Simulation summary

When CH3C(C)C(C)CH3(ads) → CH3C(C)C(C)CH2(ads) + H(ads) on the Ru(10-11) surface is calculated with harmonic transition-state theory on optB88-vdW//rev-vdW-DF2 (remark: the same calculation in rev-vdW-DF2 missed its lab check on barriers), the log₁₀ of the forward rate constant k_f (s⁻¹) at 200 °C is 3.9, the log₁₀ of the forward rate constant k_f (s⁻¹) at 300 °C is 5.4, the log₁₀ of the forward rate constant k_f (s⁻¹) at 400 °C is 6.4 and the log₁₀(k_−1/s⁻¹), reverse step, per site with θ = 1 for each reacting adsorbate, T = 300 °C is 6.4.